Simulation summary

GaAl3N2P2 [P3m1], biaxial ε∥ = +1.5%, (0001) plane | r2SCAN meta-GGA | V/N 15.7 Å³/atom